- Ag2TaSbO6 (R-3): AM05 ΔE_f -1.38 eV atom⁻¹
- Pt3CoGeSi3 (Pm): PBEsol ΔE_f -0.66 eV atom⁻¹
- KAu2BN2 (I4/mmm): PET-OMAD-S (machine-learned potential) ΔE_f 0.34 eV atom⁻¹
- Ga3AsSb2 (P3m1): revPBE ΔE_f -0.23 eV atom⁻¹